DFT results

compound, symmetry, theory, compression modulus [GPa]
Sc₂TeSe₂, Immm, r2SCAN+rVV10, 49
CaZrO₂, P6₃/mmc, r²SCAN, 172